First-principles data

A Ga atom (bonded to 6 O; 2.75 Å from the defect) at interstitial H (charge -1; as H on metal; nearest metals In at 1.8 Å, In at 1.8 Å, Ga at 2.7 Å, Ga at 3.1 Å and In at 3.2 Å) in InGaZnO₄ in the amorphous phase was studied in HSE06 on r2SCAN geometries (remark: such values missed their lab check; a learned potential made the glass; usually not the lowest form at this charge), where its ⁷¹Ga quadrupole coupling C_Q (eQV_zz/h) equals 13.0 MHz.